r²SCAN predicts that Y₂ScGaC₂O₂ (P2/m) has an energy of formation of -1.78 eV per atom.

optB88-vdW predicts that K incorporated on the Ca sublattice (K(Ca)) in CaGeO₃ perovskite (Pnma) (K doping level: 25%) (remark: doubtful) has a net spin moment of the cell of 0.490 μB and a largest spin moment on one atom of 0.055 μB.

GGA-PBEsol predicts that a neutral Fe-site vacancy (V(Fe)) in filled skutterudite NdFe₄P₁₂ (supercell size: 34 atoms) has a density of states within about 0.4 eV of the Fermi level of 0.466 states/eV per atom, a spin polarisation near the Fermi level of 58.09 %, a net spin moment of the cell of 6.062 μB and a largest spin moment on one atom of 2.929 μB.

GGA-PBEsol gives a (112̄0)-oriented surface of KTlAu₂Te₂ (potassium thallium gold telluride) (P3̄m1) (7.0 Å slab) an electron affinity of 3.58 eV.

GGA-PBEsol predicts that the (100) surface of MnCo4Ni8 (C2/m) (3.9 Å film) has a net moment of 1.26 μB per atom.

HSE gives Rb₂YScS₄ (rubidium yttrium scandium sulfide) (P3̄m1) a calculated band gap of 3.07 eV.

PBEsol+DMFT gives Sc₃Ru₃Ge₂Si (P6̄2m) a largest lasting moment of a d shell in the paramagnet of 0.043 μB, a largest instantaneous moment of a d shell of 1.446 μB and a mass enhancement of the quasiparticles of 1.096.

LDA gives neutral Sb on the In site (Sb(In)) (site 1 of 2) in BiIn₂Sb₃Te₉ (P1) (30-atom simulation cell, with respect to the elemental phases) (remark: doubtful: it includes the strain energy of another functional's geometry) a defect formation energy of 0.29 eV.

OFR2 gives Y₄In₂O (yttrium indium oxide) (P2₁/m) a density of states within about 0.4 eV of the Fermi level of 0.608 states/eV per atom.

r²SCAN gives a neutral Sb-site vacancy (V(Sb)) in pyrochlore Ca₂Sb₂O₇ (supercell size: 44 atoms) (remark: doubtful) a calculated gap between filled and empty levels of 0.000 eV.

vdW-DF2 predicts that a (110)-oriented surface of TiPtO₄ (titanium platinum oxide) (I4₁md) (13.8 Å slab) (remark: doubtful: it includes the strain energy of another functional's geometry) has a surface energy of 1.37 J/m².

HLE16 gives a (110)-oriented surface of MnBiO₄ (manganese bismuth oxide) (I4₁/amd) (10.2 Å slab) a largest spin moment on one atom of 2.754 μB.

r²SCAN predicts that the (100) surface of SrTiO3 (P21/m) (10.8 Å film) has a surface energy of 0.94 J/m².

GGA-PBEsol gives Co₂Ni intermetallic (I4₁/amd) a lattice constant a of 3.473 Å, a lattice constant c of 20.67 Å, a density of 9.407 g/cm³, a mean distance to the nearest neighbour of 2.434 Å and a shortest distance between two atoms of 2.434 Å.

HSE gives a neutral Co-site vacancy (V(Co)) (site 2 of 2) in IrCo₆Ni intermetallic (P6̄m2) (24-atom simulation cell, with respect to the elemental phases) (remark: doubtful: it includes the strain energy of another functional's geometry) a defect formation energy of 0.50 eV.

PET-MAD-S 1.6 (machine-learned potential) predicts that a (100)-oriented surface of Na₄GaI₅ (sodium gallium iodide) (C2/m) (13.1 Å slab) has a surface energy of 0.31 J/m².